Task: estimate the rev-vdW-DF2 result for AlHCl_ads on ruthenium (0001).
Answer: shortest Al-Ru distance (adsorbate Al, surface Ru) 2.48 Å, shortest H-Ru distance (adsorbate H, surface Ru) 1.68 Å, Al-Cl bond length of the adsorbed species 2.10 Å and Al-H bond length of the adsorbed species 1.95 Å

Task: estimate the LAK on r2SCAN geometries result for an O atom (bonded to 1 In, 1 Ga and 2 Zn at 1.84 to 2.19 Å) in amorphous indium gallium zinc oxide with an atomic ratio of In:Ga:Zn = 1:3:6 (melt-quench model no. 1, without defects) (remark: such values missed their lab check; a learned potential made the glass; the sign means little, as η is near 1).
Answer: oxygen-17 quadrupolar coupling C_Q -3.64 MHz

Q: What does DFT-HSE06 give for a regular Si-N bond near the interface of nitrided SiO2 on Si(001) (1.5 Å into the amorphous SiO2 from interface 1, total charge 0, reaction: Si-N + H2 → Si-H + H-N) (remark: one path at one site in one model; may include a change elsewhere in the stack; not checked against measurements)?
A: The activation energy of the reverse reaction is 1.91 eV.

Q: What does DFT-r2SCAN give for a Ga atom (bonded to 4 O at 1.78 to 1.90 Å) in low-density non-crystalline InGaZnO4 (mass density 5.53 g/cm³) (melt-quench model no. 5, without defects) (remark: such values missed their lab check; a learned potential made the glass)?
A: The ⁷¹Ga quadrupolar coupling constant C_Q is 18.0 MHz and the electric field gradient asymmetry parameter is 0.50.

Q: What does PBE0-D3(BJ)/SMD//B3LYP-D4 with no outer waters give for the reaction [Hf(OH)2(H2O)6]²⁺ + NH3 ⇌ [Hf(NH3)(OH)2(H2O)5]²⁺ + H2O in aqueous solution (remark: not checked against measurements, and ωB97M-V/SMD's mean absolute error on binding constants is 8.1 log units)?
A: The log K at 25 °C is 3.6.

Q: What does LAK on r2SCAN geometries give for an In atom (bonded to 6 O; 2.68 Å from the defect) at interstitial H (charge +1; as a hydroxyl; nearest metals In at 2.5 Å, In at 2.7 Å, Zn at 2.8 Å, In at 2.9 Å and In at 3.0 Å) in amorphous indium gallium zinc oxide with an atomic ratio of In:Ga:Zn = 5:1:3 (remark: such values missed their lab check, which had only other elements; a learned potential made the glass)?
A: The indium-115 quadrupolar coupling C_Q is 143 MHz.

Task: estimate the HSE06-D3(BJ)//r2SCAN+rVV10 result for the reaction OH* + BuSH → SBu* + H2O (BuSH = butanethiol) on β-Si3N4(0001) with 6.0 OH and 6.0 NH per nm² (1.50 nm² cell) (remark: r2SCAN+rVV10 missed its lab check on barriers; the slab has a lower form).
Answer: E_TS − E_IS, with the adsorbed state as initial state (IS) 2.42 eV and E_TS − E(separated reactants) 1.77 eV

Q: What does HSE06-D3//r2SCAN+rVV10 give for C2H4 on am-SiO2 with a surface Si-CH3 concentration of 4.1×10¹⁴ cm⁻² (0.69 intact molecules per nm²) (remark: not checked against measurements; one small patch, and a learned potential made the glass; at best metastable, as a reacted form is lower in r2SCAN+rVV10)?
A: The adsorption energy, defined as E(adsorbate/surface) − E(surface) − E(free adsorbate) is -0.39 eV.

Q: What does B2GP-PLYP-D3(BJ)//ωB97X-D3(BJ) give for dissociative electron attachment to gas-phase Pd(CO)2 producing Pd(CO)⁻ and CO (remark: not checked against measurements)?
A: The thermochemical threshold at 0 K is 0.98 eV.

Task: estimate the ωB97M-V//ωB97X-D3(BJ) result for gaseous SnOI (name: iodooxotin) (remark: not checked against measurements; probably a little low, as the bonds to iodine come out too short).
Answer: VEA 2.78 eV and anion VDE 3.53 eV

Task: estimate the DFT-r2SCAN result for P-doped Σ11 (332)[1-10] symmetric tilt grain boundary in bcc Mo (most favorable segregation site, 1 solute per 0.93 nm²).
Answer: solute-to-nearest-Mo distance for the P solute 2.29 Å, Bader charge of the P solute -1.11 e and Voronoi cell volume of the P solute 13.1 Å3

Task: estimate the HSE06 ΔSCF on r2SCAN+rVV10 geometries result for a surface O atom (bonded to H and 2 Al, and to Hf of the adsorbate; donating 2 H bonds to O; level with the adsorbate-free surface's top heavy atom) beside the adsorbed product of the step O-H* + HfBr4 → O-HfBr3* + HBr on hydroxylated α-Al2O3(0001) (15.3 bridging OH/nm²) (adsorbed at a surface density of 0.73 × 10¹⁴ per cm²) (remark: its lab check passed, but had no case like this; the product may have lower forms).
Answer: O 1s XPS binding energy referred to the vacuum level of the surface before adsorption and calibrated to a single measured peak 536.25 eV and oxygen 1s core-electron binding energy shift (ΔCEBE) from the same level in the substrate 2.10 eV

Task: estimate the HSE06 (relaxed in HSE06) result for Cl on O's site in amorphous Ga2O3 (at an O site originally bonded to Ga at 1.81 Å, Ga at 1.87 Å, Ga at 1.92 Å) (remark: a learned potential made the glass; not checked against measurements; one site in one model).
Answer: O-vacancy filling reaction energy vs. ½Cl2 (q_empty = 0, q_filled = +1, E_F at CBM, favorable below zero) 0.71 eV and O-vacancy filling reaction energy vs. ½Cl2 (q_empty = +2, q_filled = +1, E_F at CBM, favorable below zero) -0.49 eV

Q: What does r2SCAN+rVV10 give for the reaction Ge (second layer) + Si (top layer) → Ge (top layer) + Si (second layer) (direct exchange between the top two layers; the two bonded atoms swap places directly, with no adatom or vacancy to help) on H-covered Si(001)-2×1, strained by +3.0% in its plane (2.51 nm² cell) (remark: not checked against measurements)?
A: The reaction energy ΔE is 0.13 eV.

Q: What does r2SCAN-D4//ωB97X-D3(BJ) give for the gas-phase dissociation BH3(NCMe) → BH3 + MeCN (NCMe: acetonitrile) (remark: not checked against measurements)?
A: The bond strength (BDE, 0 K) is 1.05 eV.

Task: estimate the ωB97X-D3(BJ) result for gaseous HCS⁻ (singlet, anion of: thioformyl radical).
Answer: zero-point vibrational energy 0.303 eV